Simulation summary

When the (11-20) surface of W2ReC3 (space group P-6m2) is calculated with DFT-r2SCAN, the E_surf is 3.67 J m⁻². When monoclinic Cs₃AlO₃(120) surface (space group P2₁/c) is calculated with DFT-r2SCAN, the E_surf is 0.26 J m⁻². We ran DFT-r2SCAN on orthorhombic OsBeSi(113) surface (space group Fdd2) (remark: may be polar) and found that its E_surf is 2.56 J m⁻². We ran DFT-r2SCAN on the (103) surface of CuZn2GaS4 (space group I-4) and found that its E_surf is 0.68 J m⁻². We ran DFT-r2SCAN on monoclinic Li₂MgNiO₄(111) surface (space group P2/c) (no spin) and found that its E_surf is 1.61 J m⁻². We ran r2SCAN+rVV10 on tetragonal AgCl₂(112) surface (space group I4₁/amd) and found that its E_surf is 0.29 J m⁻². When tetragonal NiPtS₂(114) surface (space group I4₁22) (no spin) is calculated with DFT-r2SCAN, the E_surf is 0.96 J m⁻². We ran r2SCAN+U on triclinic Gd₃CuO₆(1-10) surface (space group P-1) and found that its E_surf is 0.90 J m⁻². We ran DFT-r2SCAN on the (110) surface of KCuO (space group Cmcm) and found that its E_surf is 0.26 J m⁻². When the (511) surface of Pt5Zn4Ga (space group Cmmm) is calculated with r2SCAN+rVV10, the E_surf is 1.65 J m⁻². We ran DFT-r2SCAN on the (01-12) surface of Li3Pd2Tl4 (space group P-3m1) and found that its E_surf is 0.50 J m⁻². When the (10-12) surface of NiAs-type ScTe (space group P63/mmc) is calculated with DFT-PBEsol, the E_surf is 0.80 J m⁻². We ran DFT-r2SCAN on tetragonal Pb₃Th₅O₄(103) surface (space group P4/mmm) and found that its E_surf is 0.91 J m⁻². When the (010) surface of Cs2ZrBi2 (space group Ibam) is calculated with DFT-r2SCAN, the E_surf is 0.12 J m⁻². We ran DFT-r2SCAN on orthorhombic BaAg₈(013) surface (space group Imm2) and found that its E_surf is 0.71 J m⁻². We ran DFT-r2SCAN on orthorhombic ordered Sn₀.₂₅Ge₀.₂₅Si₀.₅(110) surface (space group Pna2₁) and found that its E_surf is 1.08 J m⁻².